First-principles data

## monoclinic hafnium oxide (space group P2_1/c), vacancy–niobium complex (V_{O}–Nb_{Hf}), on the O site with 4 Hf neighbours at a mean 2.20 Å, net spin 1 μB at charge -2 and 2 μB at charge -3, in a metastable form at charge -3
DD-r2SCAN results
remark: the host also self-traps holes; such values missed their lab check
vertical emission energy for recombination of a valence band hole with the defect in charge state -3: 5.40 eV